DFT results

We ran HSE06 (our DFT code) on O on Al–Pt–Al(111) under +5% strain and found that its O adsorption energy at 1/4 ML is -4.84 eV, its O adsorption energy from 1/4 to 1/2 ML is -4.71 eV, its O adsorption energy from 1/2 to 1 ML is -5.67 eV and its change in work function at 1/4 ML is 0.23 eV.
We ran PET-MAD (a learned potential) on an O adlayer on a monolayer Ir film atop W on Pt(111) under an imposed strain of +0.6% and found that its O adsorption energy at 1/4 ML is -2.37 eV, its O adsorption energy from 1/4 to 1/2 ML is -1.94 eV, its O adsorption energy from 1/2 to 1 ML is -0.946 eV and its upright O vibration at 1/4 ML is 461 cm⁻¹.
We ran RPA (GPAW) on oxygen adsorbed on Os(0001) and found that its O adsorption energy at 1/4 ML is -2.49 eV, its O adsorption energy from 1/4 to 1/2 ML is -2.25 eV and its O adsorption energy from 1/2 to 1 ML is -1.51 eV.
When O-covered Ir(111) under a strain of -3% is calculated with r²SCAN (VASP, free layers: 2, layers: 4), the O adsorption energy at 1/4 ML is -1.56 eV, the O adsorption energy from 1/4 to 1/2 ML is -1.17 eV, the O adsorption energy from 1/2 to 1 ML is 0.125 eV and the change in work function at 1/4 ML is 0.24 eV.
When an O adlayer on a monolayer Re film atop Ir on Pd(111) under an imposed strain of -4% is calculated with r²SCAN (VASP, four layers), the O adsorption energy at 1/4 ML is -3.22 eV, the O adsorption energy from 1/4 to 1/2 ML is -3.16 eV, the O adsorption energy from 1/2 to 1 ML is -2.89 eV, the change in work function at 1/4 ML is 0.02 eV and the upright O vibration at 1/4 ML is 573 cm⁻¹.
We ran PET-MAD (a learned potential) on oxygen on +3.4%-strained Pt_ML/Ag(111) and found that its O adsorption energy at 1/4 ML is -3.16 eV, its O adsorption energy from 1/4 to 1/2 ML is -2.10 eV, its O adsorption energy from 1/2 to 1 ML is -0.454 eV and its upright O vibration at 1/4 ML is 289 cm⁻¹.
When O-covered Ce(111) under a strain of +3% is calculated with PET-MAD (a learned potential), the O adsorption energy at 1/4 ML is -7.00 eV, the O adsorption energy from 1/4 to 1/2 ML is -6.63 eV, the O adsorption energy from 1/2 to 1 ML is -5.59 eV and the upright O vibration at 1/4 ML is 188 cm⁻¹.
When oxygen adsorbed on Rh(111) is calculated with HSE06 (VASP, k points: 12), the O adsorption energy at 1/4 ML is -1.57 eV, the O adsorption energy from 1/4 to 1/2 ML is -1.18 eV and the change in work function at 1/4 ML is 0.85 eV.
When oxygen on a monolayer of Tc on Pt on Tc(0001) at +4% strain is calculated with PET-MAD (a learned potential), the O adsorption energy at 1/4 ML is -5.12 eV, the O adsorption energy from 1/4 to 1/2 ML is -4.65 eV, the O adsorption energy from 1/2 to 1 ML is -3.92 eV and the upright O vibration at 1/4 ML is 476 cm⁻¹.
We ran the mean of r²SCAN and BEEF-vdW on oxygen adsorbed on Cu(111) and found that its O adsorption energy at 1/4 ML is -1.55 eV, its O adsorption energy from 1/4 to 1/2 ML is -0.223 eV, its O adsorption energy from 1/2 to 1 ML is 1.20 eV, its change in work function at 1/4 ML is 0.98 eV, its upright O vibration at 1/4 ML is 461 cm⁻¹ and its energy of swapping the top two layers under oxygen is 0.00 eV/atom.
When atomic oxygen on a Ru monolayer on Rh/Ru(0001) is calculated with PET-MAD (a learned potential), the O adsorption energy at 1/4 ML is -3.88 eV, the O adsorption energy from 1/4 to 1/2 ML is -3.49 eV, the O adsorption energy from 1/2 to 1 ML is -2.60 eV and the upright O vibration at 1/4 ML is 522 cm⁻¹.
We ran PET-MAD (a learned potential) on oxygen chemisorbed on a one-atom-thick rhenium overlayer on silver on the (111) face of gold and found that its O adsorption energy at 1/4 ML is -6.27 eV, its O adsorption energy from 1/4 to 1/2 ML is -4.66 eV, its O adsorption energy from 1/2 to 1 ML is -3.74 eV and its upright O vibration at 1/4 ML is 355 cm⁻¹.
When oxygen on Cr(110) at +1% strain is calculated with PET-MAD (a learned potential) (remark: unreliable for Cr and the heavier lanthanides), the O adsorption energy at 1/4 ML is -5.62 eV, the O adsorption energy from 1/4 to 1/2 ML is -4.75 eV, the O adsorption energy from 1/2 to 1 ML is -4.03 eV and the upright O vibration at 1/4 ML is 522 cm⁻¹.
We ran BEEF-vdW (VASP) on an O adlayer on a monolayer V film atop Rh on Ir(111) under an imposed strain of +1% and found that its O adsorption energy at 1/4 ML is -5.64 eV and its change in work function at 1/4 ML is 0.02 eV.
When an O adlayer on a monolayer Fe film on the Cu(111) substrate is calculated with the mean of r²SCAN and BEEF-vdW, the O adsorption energy at 1/4 ML is -3.27 eV, the O adsorption energy from 1/4 to 1/2 ML is -2.41 eV, the O adsorption energy from 1/2 to 1 ML is -1.58 eV, the upright O vibration at 1/4 ML is 498 cm⁻¹ and the energy of swapping the top two layers under oxygen is 0.72 eV/atom.
We ran PET-MAD (a learned potential) on an O adlayer on a monolayer Ir film atop Pd on Cu(111) under an imposed strain of +4.2% and found that its O adsorption energy at 1/4 ML is -3.50 eV, its O adsorption energy from 1/4 to 1/2 ML is -2.47 eV, its O adsorption energy from 1/2 to 1 ML is -0.553 eV and its upright O vibration at 1/4 ML is 580 cm⁻¹.